First-principles data

Formula	Method	Remark	Complex binding energy for neutral defects (isolated defects minus complex) [eV]
pair of substitutional N atoms on adjacent top and bottom Se sites in freestanding monolayer 2H-WSe2	rev-vdW-DF2	not checked against measurements	-0.26